Simulation summary

WHf2C3 (R-3m) | r²SCAN | net spin moment: 0.0 μB per atom
stranskiite (CuZn2As2O8) | r²SCAN+U | net spin moment: 0.0 μB per atom
GaLiGe2N4 (Pc) | HSE | net spin moment: 0.0 μB per atom
AlFe4Si3 (P4/mmm) | r²SCAN | net spin moment: 0.0 μB per atom
Ga2NiLi (P4/mmm) | r²SCAN+rVV10 | net spin moment: 0.0 μB per atom
Al2MgGeN4 (Cmc21) | r²SCAN | net spin moment: 0.0 μB per atom
Li7I6Br (R3) | r²SCAN | net spin moment: 0.0 μB per atom
Zr4ScC4O (I4/m) | r²SCAN | net spin moment: 0.0 μB per atom
As2S3 (P63) | r²SCAN+rVV10 | net spin moment: 0.0 μB per atom
ZnCdSiTe4 (I-4) | r²SCANh | net spin moment: 0.0 μB per atom
Cu4K2Si3Te9 (Im-3) | r²SCAN+rVV10 | net spin moment: 0.0 μB per atom
TiZnN2 (P3m1) | r²SCAN | net spin moment: 0.0 μB per atom